formula  functional  remark  result
TiBr₄* + AlH₃* ⟶ AlH₃Br* + TiBr₃* step at the Al-terminated γ-TiAl (110) slab  rev-vdW-DF2  a lower path, on which other bonds change too, may exist  Ti-Br distance in the transition state (breaking bond) 3.62 Å; Br-Al distance in the transition state (forming bond) 2.56 Å; magnitude of the transition state's imaginary frequency (rigid slab) 89 cm-1; net Bader charge on the adsorbate in the transition state -2.08 e; zero-point correction to the forward barrier 0.02 eV
elementary step Al(CH₃CH(CH₂)CH₃)2* + TiBr₄* → Al(CH₃CH(CH₂)CH₃)2Br* + TiBr₃* over Al₃Ti(110) with Al termination  rev-vdW-DF2  the program warned about an electronic state; close to its periodic image, so may depend on the cell's size; further bonds break past the saddle  Ti-Br distance in the transition state (breaking bond) 3.68 Å; Al-Br distance in the transition state (forming bond) 2.68 Å; magnitude of the transition state's imaginary frequency (rigid slab) 29 cm-1; net Bader charge on the adsorbate in the transition state -1.59 e; zero-point correction to the forward barrier -0.01 eV
dissociation of adsorbed Ti(NH₃)Br into adsorbed Ti(NH₃) and Br on the N/Ti-terminated TiN(100) surface  rev-vdW-DF2  -  Ti-Br distance in the transition state (breaking bond) 4.49 Å; magnitude of the transition state's imaginary frequency (rigid slab) 21 cm-1; net Bader charge on the adsorbate in the transition state 0.32 e; zero-point correction to the forward barrier 0.00 eV